Simulation summary

Crystal	System	Method	Remark	no. of gauche bonds in tails [per cell]	Mean number of adsorbate–substrate bonds [per molecule]	Average S(molecule)–Sn(surface) bond distance [angstrom]
bare rutile SnO2(110)	ordered monolayer of the thiol C12H23F3S (R-SH → RS* + H*, R = 12,12,12-trifluorododecyl, H* on a surface anion), 4.66 molecules per nm², 2 per cell	rev-vdW-DF2	sensitive to the slab's thickness	0	1	2.54